DFT-r2SCAN run on PdCu4Au in P21/m finished: permittivity at 633 nm (ε1) = -11, permittivity at 633 nm (ε2) = 13